First-principles data

At the MACE-MPA-0 (machine-learned potential) level, HgMg4STe4 (R3m, rhombohedral) shows a volume of 33 Å³ per atom.